r2SCAN+rVV10 with HSE06 band edges run on I4/mmm OsAl2(101) on P42/nmc HfO2(100), fit 2 finished: VBM of OsAl₂ relative to HfO₂ = 4.00 eV, CBM of OsAl₂ relative to HfO₂ = -1.27 eV
r2SCAN+rVV10 run on tetragonal Ti₂N(110)/orthorhombic PbZrO₃(011) junction finished: shortest interfacial contact distance = 1.84 angstrom, interfacial dipole = -0.900 eV
r2SCAN+rVV10 run on trigonal Ge₃N₄(101̄0)/cubic CoAl₂O₄(110) junction finished: work of separation W_sep = 2.41 J m-2, shortest interfacial contact distance = 1.74 angstrom, interfacial dipole = 0.200 eV
r2SCAN+rVV10 run on orthorhombic ZrGe₂(021)/cubic Al(100) junction finished: work of separation W_sep = 1.71 J m-2, shortest interfacial contact distance = 2.40 angstrom, junction contact potential = 0.364 eV
r2SCAN+rVV10 with HSE06 band edges run on cubic RbF(100) deposited on monoclinic TaON(111) finished: VBM of RbF relative to TaON = -1.55 eV, CBM of RbF relative to TaON = 3.12 eV
r2SCAN+rVV10 run on tetragonal CaCrO₄(110)/cubic Cu₂O(111) junction finished: work of separation W_sep = 1.18 J m-2, shortest interfacial contact distance = 1.83 angstrom, interfacial dipole = 0.391 eV
r2SCAN+rVV10 with HSE06 band edges run on rhombohedral IrF₃(011̄2) deposited on monoclinic InTaO₄(010) finished: VBM of IrF₃ relative to InTaO₄ = 1.20 eV, CBM of IrF₃ relative to InTaO₄ = -0.927 eV
r2SCAN+rVV10 with HSE06 band edges run on tetragonal AgGaTe₂(103) deposited on hexagonal BaTiSi₃O₉(0001) finished: VBM of AgGaTe₂ relative to BaTiSi₃O₉ = 3.16 eV, CBM of AgGaTe₂ relative to BaTiSi₃O₉ = -0.846 eV